First-principles data

r2SCAN predicts that LiBaHgF₆ (space group P312, trigonal) has a Ba 5d projected DOS at the Fermi level (states/eV per Ba atom) of 0.064, a Hg 5d projected DOS at the Fermi level (states/eV per Hg atom) of 2.07 and a F 2p projected DOS at the Fermi level (states/eV per F atom) of 0.81.
r2SCAN gives La₈Ga₂Sb (space group C2/m, monoclinic) a La 5d projected DOS at the Fermi level (states/eV per La atom) of 0.97, a La 4f projected DOS at the Fermi level (states/eV per La atom) of 0.13, a Ga 4s projected DOS at the Fermi level (states/eV per Ga atom) of 0.035, a Ga 4p projected DOS at the Fermi level (states/eV per Ga atom) of 0.31, a Sb 5s projected DOS at the Fermi level (states/eV per Sb atom) of 0.037 and a Sb 5p projected DOS at the Fermi level (states/eV per Sb atom) of 0.16.
r2SCAN gives MoMn₂P (space group Cmcm, orthorhombic) a Mo 4d projected DOS at the Fermi level (states/eV per Mo atom) of 0.78, a Mn 3d projected DOS at the Fermi level (states/eV per Mn atom) of 0.66 and a P 3p projected DOS at the Fermi level (states/eV per P atom) of 0.13.
r2SCAN+rVV10 predicts that Ce₄FeBi₂ (space group I4/mmm, tetragonal) has a Ce 5d projected DOS at the Fermi level (states/eV per Ce atom) of 0.58, a Ce 4f projected DOS at the Fermi level (states/eV per Ce atom) of 0.71, a Fe 3d projected DOS at the Fermi level (states/eV per Fe atom) of 0.12, a Bi 6s projected DOS at the Fermi level (states/eV per Bi atom) of 0.003 and a Bi 6p projected DOS at the Fermi level (states/eV per Bi atom) of 0.047.
r2SCAN predicts that Sc₆C₂O (space group C2/m, monoclinic) has a Sc 3d projected DOS at the Fermi level (states/eV per Sc atom) of 0.75, a C 2p projected DOS at the Fermi level (states/eV per C atom) of 0.049 and an O 2p projected DOS at the Fermi level (states/eV per O atom) of 0.018.
r2SCAN gives YPd₄Sn₁₂ (space group Im3̄, cubic) an Y 4d projected DOS at the Fermi level (states/eV per Y atom) of 0.48, a Pd 4d projected DOS at the Fermi level (states/eV per Pd atom) of 0.088, a Sn 5s projected DOS at the Fermi level (states/eV per Sn atom) of 0.057 and a Sn 5p projected DOS at the Fermi level (states/eV per Sn atom) of 0.46.
r2SCAN gives Cr₃Mn₃B₄ (space group Amm2, orthorhombic) a Cr 3d projected DOS at the Fermi level (states/eV per Cr atom) of 0.64, a Mn 3d projected DOS at the Fermi level (states/eV per Mn atom) of 0.47 and a B 2p projected DOS at the Fermi level (states/eV per B atom) of 0.048.
r2SCAN+rVV10 predicts that AuAlBr₅ (space group C2/c, monoclinic) has an Au 5d projected DOS at the Fermi level (states/eV per Au atom) of 0.12, an Al 3p projected DOS at the Fermi level (states/eV per Al atom) of 0.002 and a Br 4p projected DOS at the Fermi level (states/eV per Br atom) of 0.048.
r2SCAN predicts that Mg₂RhAu (space group Fm3̄m, cubic) has a Rh 4d projected DOS at the Fermi level (states/eV per Rh atom) of 0.93 and an Au 5d projected DOS at the Fermi level (states/eV per Au atom) of 0.14.
r2SCAN predicts that Hf₃Ni₂Ge₃ (space group Cmcm, orthorhombic) has a Hf 5d projected DOS at the Fermi level (states/eV per Hf atom) of 0.66, a Ni 3d projected DOS at the Fermi level (states/eV per Ni atom) of 0.44, a Ge 4s projected DOS at the Fermi level (states/eV per Ge atom) of 0.010 and a Ge 4p projected DOS at the Fermi level (states/eV per Ge atom) of 0.15.
r2SCAN predicts that Sr₂RhAgC (space group P4/mmm, tetragonal) has a Sr 4d projected DOS at the Fermi level (states/eV per Sr atom) of 0.34, a Rh 4d projected DOS at the Fermi level (states/eV per Rh atom) of 0.30, an Ag 4d projected DOS at the Fermi level (states/eV per Ag atom) of 0.014 and a C 2p projected DOS at the Fermi level (states/eV per C atom) of 0.28.
r2SCAN gives CrTi₂Se₄ (space group C2/m, monoclinic) a Cr 3d projected DOS at the Fermi level (states/eV per Cr atom) of 0.26, a Ti 3d projected DOS at the Fermi level (states/eV per Ti atom) of 0.56 and a Se 4p projected DOS at the Fermi level (states/eV per Se atom) of 0.057.
r2SCAN predicts that Rh₂Al₉ (space group P2₁/c, monoclinic) has a Rh 4d projected DOS at the Fermi level (states/eV per Rh atom) of 0.14 and an Al 3p projected DOS at the Fermi level (states/eV per Al atom) of 0.16.
r2SCAN gives Ba₂Sr₅Au₄ (space group C2/m, monoclinic) a Ba 5d projected DOS at the Fermi level (states/eV per Ba atom) of 0.87, a Sr 4d projected DOS at the Fermi level (states/eV per Sr atom) of 0.48 and an Au 5d projected DOS at the Fermi level (states/eV per Au atom) of 0.024.
r2SCAN gives Ba₅Sr₂Au₂ (space group P3̄m1, trigonal) a Ba 5d projected DOS at the Fermi level (states/eV per Ba atom) of 1.12, a Sr 4d projected DOS at the Fermi level (states/eV per Sr atom) of 0.65 and an Au 5d projected DOS at the Fermi level (states/eV per Au atom) of 0.019.
r2SCAN predicts that CaZrCo₄P₄ (space group P4/mmm, tetragonal) has a Ca 3d projected DOS at the Fermi level (states/eV per Ca atom) of 0.15, a Zr 4d projected DOS at the Fermi level (states/eV per Zr atom) of 0.48, a Co 3d projected DOS at the Fermi level (states/eV per Co atom) of 0.40 and a P 3p projected DOS at the Fermi level (states/eV per P atom) of 0.13.
r2SCAN gives NaTl2Rh3O8 (space group R3m) a Tl 6s projected DOS at the Fermi level (states/eV per Tl atom) of 0.030, a Tl 6p projected DOS at the Fermi level (states/eV per Tl atom) of 0.018, a Rh 4d projected DOS at the Fermi level (states/eV per Rh atom) of 0.23 and an O 2p projected DOS at the Fermi level (states/eV per O atom) of 0.050.
r2SCAN gives HfZrZn2In (space group Amm2) a Hf 5d projected DOS at the Fermi level (states/eV per Hf atom) of 0.75, a Zr 4d projected DOS at the Fermi level (states/eV per Zr atom) of 0.80, a Zn 3d projected DOS at the Fermi level (states/eV per Zn atom) of 0.016, an In 5s projected DOS at the Fermi level (states/eV per In atom) of 0.010 and an In 5p projected DOS at the Fermi level (states/eV per In atom) of 0.20.
r2SCAN predicts that Ta₂Nb₅Mo (space group I4/mmm, tetragonal) has a Ta 5d projected DOS at the Fermi level (states/eV per Ta atom) of 1.10, a Nb 4d projected DOS at the Fermi level (states/eV per Nb atom) of 1.05 and a Mo 4d projected DOS at the Fermi level (states/eV per Mo atom) of 0.86.
r2SCAN predicts that ZrSi (space group Pnma, orthorhombic) has a Zr 4d projected DOS at the Fermi level (states/eV per Zr atom) of 0.43 and a Si 3p projected DOS at the Fermi level (states/eV per Si atom) of 0.084.
r2SCAN+rVV10 predicts that BaBi2As2 (space group R-3m) has a Ba 5d projected DOS at the Fermi level (states/eV per Ba atom) of 0.12, a Bi 6s projected DOS at the Fermi level (states/eV per Bi atom) of 0.022, a Bi 6p projected DOS at the Fermi level (states/eV per Bi atom) of 0.34, an As 4s projected DOS at the Fermi level (states/eV per As atom) of 0.048 and an As 4p projected DOS at the Fermi level (states/eV per As atom) of 0.24.
r2SCAN predicts that Ir3Te2Se4 (space group C2/m) has an Ir 5d projected DOS at the Fermi level (states/eV per Ir atom) of 0.27, a Te 5s projected DOS at the Fermi level (states/eV per Te atom) of 0.022, a Te 5p projected DOS at the Fermi level (states/eV per Te atom) of 0.10 and a Se 4p projected DOS at the Fermi level (states/eV per Se atom) of 0.25.
r2SCAN gives Y₂CrC₂ (space group C2/m, monoclinic) an Y 4d projected DOS at the Fermi level (states/eV per Y atom) of 0.56, a Cr 3d projected DOS at the Fermi level (states/eV per Cr atom) of 0.66 and a C 2p projected DOS at the Fermi level (states/eV per C atom) of 0.11.
r2SCAN predicts that Ga₃Al₁₁ (space group Immm, orthorhombic) has a Ga 4s projected DOS at the Fermi level (states/eV per Ga atom) of 0.094, a Ga 4p projected DOS at the Fermi level (states/eV per Ga atom) of 0.28 and an Al 3p projected DOS at the Fermi level (states/eV per Al atom) of 0.23.
r2SCAN gives BaRh3Zn2 (space group P6/mmm) a Ba 5d projected DOS at the Fermi level (states/eV per Ba atom) of 0.092, a Rh 4d projected DOS at the Fermi level (states/eV per Rh atom) of 1.26 and a Zn 3d projected DOS at the Fermi level (states/eV per Zn atom) of 0.038.
r2SCAN gives CuAu4Zn2Sn (space group R-3m) a Cu 3d projected DOS at the Fermi level (states/eV per Cu atom) of 0.10, an Au 5d projected DOS at the Fermi level (states/eV per Au atom) of 0.072, a Zn 3d projected DOS at the Fermi level (states/eV per Zn atom) of 0.007, a Sn 5s projected DOS at the Fermi level (states/eV per Sn atom) of 0.079 and a Sn 5p projected DOS at the Fermi level (states/eV per Sn atom) of 0.48.
r2SCAN predicts that Sc₄IrPd₂Zn (space group R3̄m, rhombohedral) has a Sc 3d projected DOS at the Fermi level (states/eV per Sc atom) of 0.53, an Ir 5d projected DOS at the Fermi level (states/eV per Ir atom) of 0.22, a Pd 4d projected DOS at the Fermi level (states/eV per Pd atom) of 0.24 and a Zn 3d projected DOS at the Fermi level (states/eV per Zn atom) of 0.009.
r2SCAN gives CaPt₂In₂ (space group P2₁/m, monoclinic) a Ca 3d projected DOS at the Fermi level (states/eV per Ca atom) of 0.27, a Pt 5d projected DOS at the Fermi level (states/eV per Pt atom) of 0.22, an In 5s projected DOS at the Fermi level (states/eV per In atom) of 0.077 and an In 5p projected DOS at the Fermi level (states/eV per In atom) of 0.44.
r2SCAN predicts that Ta₂Pd₉Te (space group P4/mmm, tetragonal) has a Ta 5d projected DOS at the Fermi level (states/eV per Ta atom) of 0.33, a Pd 4d projected DOS at the Fermi level (states/eV per Pd atom) of 0.10, a Te 5s projected DOS at the Fermi level (states/eV per Te atom) of 0.061 and a Te 5p projected DOS at the Fermi level (states/eV per Te atom) of 0.34.
r2SCAN gives Ca2MgNi2 (space group Immm) a Ca 3d projected DOS at the Fermi level (states/eV per Ca atom) of 0.31 and a Ni 3d projected DOS at the Fermi level (states/eV per Ni atom) of 0.40.
r2SCAN predicts that ScSi₂ (space group C2/m, monoclinic) has a Sc 3d projected DOS at the Fermi level (states/eV per Sc atom) of 0.46 and a Si 3p projected DOS at the Fermi level (states/eV per Si atom) of 0.10.
r2SCAN gives NbVCu₂Ge₄ (space group P4mm, tetragonal) a Nb 4d projected DOS at the Fermi level (states/eV per Nb atom) of 0.52, a V 3d projected DOS at the Fermi level (states/eV per V atom) of 0.88, a Cu 3d projected DOS at the Fermi level (states/eV per Cu atom) of 0.035, a Ge 4s projected DOS at the Fermi level (states/eV per Ge atom) of 0.010 and a Ge 4p projected DOS at the Fermi level (states/eV per Ge atom) of 0.066.